DFT results

formula	symmetry	functional	density [g/cm³]	mean distance to the nearest neighbour [Å]	lattice constant a [Å]	lattice constant b [Å]	lattice constant c [Å]	mean distance from the Na site to its 10 nearest neighbours [Å]
orthorhombic AsNa2PSi	Ima2	HSE	2.600	2.541	6.132	11.46	6.541	3.276